When trigonal titanium aluminide in P-3m1 is calculated with LDA, the near-Fermi-level density of states (DOS, window half-width ≈ 0.2 eV) is 0.743 states/eV per atom and the ⟨v<sub>F</sub>⟩ is 3.720 10⁵ m/s.
When W2NbCN2 in P3m1 is calculated with PBE, the near-Fermi-level density of states (DOS, window half-width ≈ 0.2 eV) is 0.323 states/eV per atom.
When tetragonal TiTaRuAl in P4mm is calculated with PBE, the near-Fermi-level density of states (DOS, window half-width ≈ 0.2 eV) is 1.135 states/eV per atom and the ⟨v<sub>F</sub>⟩ is 2.434 10⁵ m/s.
We ran PBE on C15 CaPt<sub>2</sub> in Fd-3m and found that its near-Fermi-level density of states (DOS, window half-width ≈ 0.2 eV) is 0.688 states/eV per atom.